Calculated properties

When monoclinic iodyl fluoride in #9 is calculated with r2SCAN+D3(BJ) (remark: doubtful: it relaxed to a cell whose proportions differ from the given one's by over 8%; without LO-TO splitting), the highest Γ-point phonon frequency is 890 1/cm. When rhombohedral BaSrPI in #160 is calculated with PET-OMat-S (machine-learned potential), the mean atomic volume is 38.2 Å³/atom.